Computed values

DFT-r2SCAN predicts that ZnTiN₂ (I-42d, No. 122) (+1.5% biaxial strain in the (001) plane) has a cell parameter a of 4.652 Å, a c-axis lattice parameter of 8.965 Å, a theoretical density of 4.837 g/cm3, an average nearest-neighbor distance ⟨d_NN⟩ of 1.960 Å, a d_min(Ti–first shell) of 1.928 Å and a longest Ti–X distance (X = first-shell neighbor) of 1.928 Å.
DFT-PBEsol gives SrAuIn₂Ge (I4mm, No. 107) a theoretical VBM–CBM gap of 0.00 eV.
DFT-HSE06 gives half-Heusler LuNiBi a theoretical VBM–CBM gap of 0.22 eV.
DFT-r2SCAN gives VS (P-6m2, No. 187) a ρ_ab (phonon-limited, 300 K) of 20.58 μΩ·cm, a phonon-limited electrical resistivity ρ_c at 300 K of 11.32 μΩ·cm, a λ of 0.295 and an average distance an electron travels between collisions at 300 K of 5.978 nm.
DFT-PBEsol gives Mn₄Al₄Si₃Ge (I4mm, No. 107) a density of states within about 0.4 eV of the Fermi energy of 0.541 states/eV per atom, a near-E_F spin polarization of -44.00 %, a Hill-averaged shear modulus G_H of 70.26 GPa, a Young's modulus E in the Hill approximation of 182.0 GPa, a highest Γ-point phonon frequency of the simulation cell of 401.7 cm⁻¹ and a maximum atom-resolved spin moment of 1.585 μB.
DFT-PBEsol gives NbV2S3 (R32) an average volume per atom of 13.7 A^3/atom.
SevenNet-l3i5 (machine-learned potential) gives Y₂ZrNiCu₂Al₃ (Amm2, No. 38) a bulk modulus B_0 of 89 GPa.
DFT-HSE06 gives InGa5As6 (P31m) a theoretical direct band gap of 1.085 eV.
DFT-PBEsol gives Au3Ni (P63/mmc) an average volume per atom of 15.4 A^3/atom.
optB86b-vdW predicts that Na₂MgSnSe₄ (I-4, No. 82) (at 1 GPa) (remark: doubtful: it relaxed to a cell whose proportions differ from the given one's by over 8%) has an average volume per atom of 27.2 A^3/atom.
DFT-r2SCAN predicts that Ir4NiPd3Si4 (I-42m) has a minimum optical phonon frequency ω_min at the Γ point (imaginary modes negative) of 45.40 cm⁻¹.
DD-r²SCANH gives Rb4SeTe (R-3m) a theoretical VBM–CBM gap of 3.58 eV.
r²SCAN+rVV10 predicts that SiGe₉ (I-4m2, No. 119) has an average volume per atom of 22.3 A^3/atom.
DFT-r2SCAN gives NaICl2 (P63/mmc) an electron effective mass m* of 0.61 m₀.
r²SCAN+rVV10 predicts that Ti₃Cr₂Si₂C₇ (R3m, No. 160) has a net magnetization of 0.28 μB per atom.
DFT-HSE06 predicts that Ba₂Sc₂O₅ (P4/mmm, No. 123) (at 6 GPa) has a theoretical VBM–CBM gap of 3.01 eV.
SCAN+rVV10 predicts that Al₂BAs₃ (I-4m2, No. 119) (+1.5% biaxial strain in the (001) plane, other dimensions held) has a theoretical VBM–CBM gap of 1.09 eV.
DFT-PBEsol predicts that ZnWN2 (P63/mmc) (-1.5% biaxial strain in the (10-10) plane) has an average volume per atom of 9.6 A^3/atom.
DFT-PBEsol gives ZnLaPt₂Al₂ (P-3m1, No. 164) a minimum optical phonon frequency ω_min at the Γ point (imaginary modes negative) of 62.78 cm⁻¹.
DFT-HSE06 gives ScRhAu₂ (P4/mmm, No. 123) a theoretical VBM–CBM gap of 0.00 eV.
DFT-PBEsol gives CdPbP2 (I-42d) a Hill-averaged shear modulus G_H of 25.04 GPa, a Young's modulus E in the Hill approximation of 65.51 GPa, a C11 of 77.28 GPa, a C12 of 46.86 GPa, a C13 of 46.27 GPa and a C33 of 78.25 GPa.
r²SCAN+rVV10 gives Ti3Ta2NbFe3Ru3 (Cmm2) a density of states within about 0.4 eV of the Fermi energy of 0.576 states/eV per atom, a near-E_F spin polarization of 44.06 % and a maximum atom-resolved spin moment of 1.692 μB.
DFT-r2SCAN predicts that CdZn₃Si₂O₈ (R-3m, No. 166) (remark: without LO-TO splitting) has a highest Γ-point phonon frequency of 833 cm⁻¹.
r²SCAN+D3(BJ)-ATM gives Ba₂AlTaO₆ (Fm-3m, No. 225) (at 8 GPa) a static dielectric constant ε_0 of 19.0.
TPSS predicts that NiPdAu₂Sn₈ (I4/mmm, No. 139) (remark: doubtful: it includes the strain energy of another functional's geometry) has a ΔE_f of -0.19 eV/atom.
DFT-PBEsol gives MgGaAlSeSTe2 (P1) (+0.5% biaxial strain in the (010) plane) (remark: without LO-TO splitting) a highest Γ-point phonon frequency of 396 cm⁻¹.
DFT-HSE06 predicts that NaLi₂WO₃F₃ (R3, No. 146) has a hole effective mass (harmonic mean over directions) of 4.034 m₀ and a mixing energy relative to Na₃WO₃F₃ and Li₃WO₃F₃ in the R3 structure of -2.370 meV/atom.
DFT-PBEsol gives MgCd₂Zn₂S₅ (Imm2, No. 44) a cell parameter a of 3.942 Å, a b-axis length of 3.945 Å, a c-axis lattice parameter of 28.24 Å, a theoretical density of 4.085 g/cm3 and an average nearest-neighbor distance ⟨d_NN⟩ of 2.410 Å.
DFT-r2SCAN gives In2AlP3 (P-3m1) (-3% biaxial strain in the (0001) plane, other dimensions held) a density of states within about 0.2 eV of the Fermi energy of 0.412 states/eV per atom, an orientationally averaged unscreened plasma frequency of 5.254 eV, a Drude ħω_p (ab-plane component) of 5.251 eV, a c-axis Drude plasma frequency of 5.258 eV, an orientationally averaged ρλ figure of merit of 13.30 10⁻¹⁶ Ω m² and a ρλ perpendicular to the c-axis of 12.98 10⁻¹⁶ Ω m².
BEEF-vdW predicts that Sn3PbSi2 (Imm2) (+3.6% biaxial strain in the (100) plane) has a density of states within about 0.2 eV of the Fermi energy of 0.193 states/eV per atom, an elastic strain energy of 15.06 meV/atom and a direction-averaged in-plane stress σ_ip (positive for tension) of 1.909 GPa.
rSCAN gives ZrTiPd (P4/nmm, No. 129) (+1.6% biaxial strain in the (001) plane, other dimensions held) a theoretical VBM–CBM gap of 0.00 eV.
DFT-r2SCAN predicts that BaCa3Si8 (R32) has a theoretical VBM–CBM gap of 0.00 eV.